{"formula": "Mg₂Zn₂Al", "sg": "P4/mbm", "case": "(1 0 0) surface, 13.2 Å film", "xc": "HSEsol", "D(E) averaged from about 0.2 eV below to about 0.2 eV above EF [states/eV per atom]": 0.361}
{"formula": "Sc8C3N", "sg": "R-3m", "case": "neutral C vacancy, 24-atom cell", "xc": "DFT (PBEsol)", "D(E) averaged from about 0.4 eV below to about 0.4 eV above EF [states/eV per atom]": 0.854}
{"formula": "CaPb2Te3", "sg": "Immm", "case": "(010) surface, 6.4 Å film", "xc": "HSE06 hybrid DFT", "specific surface energy [J m⁻²]": 0.2}
{"formula": "purple plague (AuAl₂)", "sg": "Fm3̄m", "case": "Mg at the Al position (MgAl), 3.12% Mg", "xc": "MS-B86bl", "remark": "doubtful", "D(E) averaged from about 0.4 eV below to about 0.4 eV above EF [states/eV per atom]": 0.337}
{"formula": "PbCd₂ZnSe₄", "sg": "Cm", "case": "(0 1 0) surface, 8.5 Å film", "xc": "HSE06 hybrid DFT", "electron affinity [eV]": 3.5}
{"formula": "rock-salt scandium phosphide", "xc": "BEEF-vdW", "D(E) averaged from about 0.4 eV below to about 0.4 eV above EF [states/eV per atom]": 0.125}
{"formula": "CoAsTe", "sg": "P2₁3", "case": "(0 0 1) surface, 5.9 Å film", "xc": "GW (G0W0@r2SCAN)", "remark": "doubtful", "calculated band-gap energy [eV]": 0.9}
{"formula": "Hg₂SiS₄", "sg": "I4̄2m", "case": "(1 0 0) surface, 8.7 Å film", "xc": "DFT (PBEsol)", "E_vac − E_VBM [eV]": 6.2}
{"formula": "Mg2Y3Sc", "sg": "P4/mmm", "case": "(101) surface, 10.4 Å film", "xc": "r2SCAN meta-GGA", "specific surface energy [J m⁻²]": 1.1}
{"formula": "D019 Mg₃Y", "sg": "P6₃/mmc", "case": "Mn at the Mg position (MnMg), 1 in 18", "xc": "DFT (PBEsol)", "substitutional energy [eV]": 1.2}
{"formula": "MgPb₄Se₅", "sg": "C2/m", "case": "(1 1 0) surface, 12.0 Å film", "xc": "optPBE-vdW", "E_vac − E_VBM [eV]": 4.9}
{"formula": "Mg8La", "sg": "I4/mmm", "case": "(110) surface, 13.6 Å film", "xc": "DFT (PBEsol)", "D(E) averaged from about 0.2 eV below to about 0.2 eV above EF [states/eV per atom]": 0.633}